Compound & System & Functional & Remark & Result \\
\hline
pristine Co(0001) & C atom (in CH3; bonded to 3 H, and to 3 Co of the surface) of the adsorbed product of the step AlMe3 → AlMe2* + Me*, coverage 1.19 per nm² & r2SCAN+rVV10 & the product may have lower forms & r(C-H) 1.11 angstrom; bond length between adsorbate C and surface Co 2.16 angstrom; perpendicular height above the outermost heavy atom of the adsorbate-free substrate 1.7 angstrom \\
bare Ge(100), with buckled dimers (p(2×2)) & C atom (in C4H10Al; bonded to 2 H, C and Al; one of 2 alike) of reacted AlEt3 (split into C4H10Al (on Ge) and C2H5 (on Ge)), coverage 0.78 per nm² & r2SCAN+rVV10 & other products may be lower & r(C-H) 1.10 angstrom; bond distance R(C–C) 1.53 angstrom; r(C-Al) 1.96 angstrom; perpendicular height above the outermost heavy atom of the adsorbate-free substrate 1.7 angstrom \\
bare 4H-SiC(11-20) & C atom (in C5H7O2; bonded to H and 2 C, and to C of the surface) of reacted acetylacetone (enol) (split into C5H7O2 (on C and Si) and H (on C)), coverage 0.93 per nm² & r2SCAN+rVV10 & other products may be lower & r(C-H) 1.09 angstrom; bond distance R(C–C) 1.53 angstrom; length of the C–C bond to the surface 1.53 angstrom; perpendicular height above the outermost heavy atom of the adsorbate-free substrate 1.4 angstrom \\
surface-hydroxylated m-ZrO₂(001) (7.5 OH_br/nm²) & C atom (in C5H7O2; bonded to H and 2 C) of reacted acetylacetone (enol) (split into C5H7O2 (on Zr) and H (on O)), coverage 0.93 per nm² & r2SCAN+rVV10 & other products may be lower & r(C-H) 1.08 angstrom; lower end of the C–C bond-length range 1.39 angstrom; C-C bond length (max) 1.41 angstrom; perpendicular height above the outermost heavy atom of the adsorbate-free substrate 3.2 angstrom \\